- AlBN2 (#8), (010)-oriented surface, t_film = 5.3 Å: HSE06@PBE ionization energy 5.87 eV
- WSiGe (#59), (010)-oriented surface, t_film = 12.0 Å: r2SCAN workfunction 4.57 eV
- Ba3Ge2 (#96), (100)-oriented surface, t_film = 12.5 Å: PBE (remark: doubtful: it includes the strain energy of another functional's geometry) surface energy γ 0.52 J/m^2
- MnZnTe2, thin (10-10)-oriented layer, ~11 Å thick, outermost Te replaced by Se: PW91 workfunction 5.01 eV
- ordered Hf0.25Ti0.75 (#44), (100)-oriented surface, t_film = 4.5 Å: PET-OMat-S (machine-learned potential) surface energy γ 1.70 J/m^2
- TiNiGe2 (#31), (100)-oriented surface, t_film = 3.9 Å: PBEsol workfunction 4.53 eV
- Ti4S4TeSe3 (#156): PBE+D3(BJ) DOS near EF (about ±0.4 eV) 0.329 states/eV per atom, excess enthalpy over a mechanical mixture of P3m1 TiSSe and P3m1 TiSTe 0.869 meV per atom
- Zr2Sn2S5Se3 (#8), neutral Se(Sn) (next to 5 S and 1 Se), 24 atoms per supercell, pure elements as reference: r2SCAN formation enthalpy 2.24 eV
- LaYTa2O8 (#5): PBEsol hole effective mass (harmonic mean over directions) 2.076 m0
- Fe2O3 (#167), (0001)-oriented surface, t_film = 6.6 Å: PBEsol average distance from each atom to its closest neighbor 1.832 Å, vertical distance between the film's topmost and bottommost nuclei 5.146 Å, shortest interatomic contact 1.797 Å
- BaAg2S2 (#164): SevenNet-0 (machine-learned potential) enthalpy of formation -0.90 eV per atom
- In5GaSe6, two-dimensional crystal: AM05 enthalpy of formation -0.53 eV per atom